Simulation summary

VMoS2Se2, sheet by DFT-PBE (remark: doubtful) -> work function Φ 4.85 eV
TaS₂, ultrathin sheet by DFT-PBEsol -> work function Φ 5.96 eV
TaWSe₄, ultrathin sheet by DFT-PBE -> work function Φ 5.35 eV
C, ultrathin sheet, uniaxially strained in-plane by +2%, normal to a shortest lattice vector, remaining dimensions unchanged by revPBE -> work function Φ 4.25 eV
WSO₆, ultrathin sheet by PBE+U (remark: doubtful) -> work function Φ 9.18 eV
PtSe, ultrathin sheet by DFT-r2SCAN -> work function Φ 5.16 eV
VMoSe₄, ultrathin sheet by DFT-PBE -> work function Φ 5.44 eV
GeSb2S4, sheet, on the lattice of GeSb2Se4 by PBE+D2 (remark: doubtful) -> work function Φ 5.29 eV
HfZrSn₂Se₈, ultrathin sheet, uniaxially strained by -1.2% along a shortest lattice vector by DFT (LDA) -> work function Φ 5.93 eV
CrNbTe₄, ultrathin sheet by DFT-HSE06 (remark: doubtful: this k-mesh is coarse for a metal) -> work function Φ 4.87 eV
VSe2, sheet, on the lattice of VS2 by DFT-PBE -> work function Φ 5.31 eV
MoZrSe₂Te₂, ultrathin sheet by BLYP (remark: doubtful) -> work function Φ 4.91 eV
SnZrSe2Te2, sheet, +2.4% biaxial strain in its plane by DFT-PBE -> work function Φ 5.70 eV
CrTe₂, ultrathin sheet by DFT (LDA) (remark: not the ground state) -> work function Φ 5.31 eV
ZrTiSnTe₆, ultrathin sheet by r2SCAN+rVV10 -> work function Φ 5.25 eV
WTe2, sheet, +1% uniaxial strain in its plane, at right angles to a shortest lattice vector by MS2 -> work function Φ 4.54 eV
LiGaTe₂, ultrathin sheet by PBE+D3 (remark: doubtful) -> work function Φ 5.26 eV
WNbS₂Te₂, ultrathin sheet by DFT-PBE (remark: doubtful) -> work function Φ 4.78 eV
NbS2, sheet by DFT-r2SCAN -> work function Φ 5.44 eV
NbSe₂, ultrathin sheet by revPBE -> work function Φ 5.45 eV
TaPtS₄, ultrathin sheet, +3% in-plane biaxial strain by RPBE+SOC -> work function Φ 5.24 eV
CdO, ultrathin sheet by PW91 -> work function Φ 4.56 eV
HfZrTe₂Se₂, ultrathin sheet by DFT-PBE (remark: doubtful) -> work function Φ 4.83 eV
NbTe₂, ultrathin sheet by DFT-PBE -> work function Φ 5.02 eV
YZrCl₂, ultrathin sheet, +2.4% in-plane biaxial strain by DFT-r2SCAN (remark: doubtful) -> work function Φ 4.86 eV
MoReSe₄, ultrathin sheet by DFT-r2SCAN -> work function Φ 4.36 eV
SnSTe, ultrathin sheet by DFT-r2SCAN (remark: doubtful) -> work function Φ 5.75 eV
WNbTe4, sheet by DFT-PBEsol -> work function Φ 4.96 eV
WMoTe₄, ultrathin sheet, +1% in-plane biaxial strain by PW91 -> work function Φ 4.58 eV
As, ultrathin sheet, +1% in-plane biaxial strain by DFT (LDA) (remark: doubtful) -> work function Φ 4.19 eV
MoReTe₄, ultrathin sheet by DFT (LDA) -> work function Φ 4.63 eV
Ga3Sb2N, sheet by DFT-r2SCAN -> work function Φ 4.65 eV